Simulation summary

Q: What does HSEsol give for TiV$_{3}$CN$_{3}$ (Pm$\bar{3}$m, no. 221)?
A: The lowest optical-branch frequency at the BZ center (negative for an imaginary mode) is 194.7 cm-1.

Task: estimate the r2SCAN+D3(BJ)-ATM result for the potassium scandium niobium oxide K$_{3}$ScNb$_{2}$O$_{8}$ (P$\bar{3}$m1, no. 164).
Answer: lowest optical-branch frequency at the BZ center (negative for an imaginary mode) 12.63 cm-1, mean clamped-ion dielectric constant 3.276, mean long-wavelength refractive index 1.810 and double refraction (n$_{e}$ − n$_{o}$) 0.031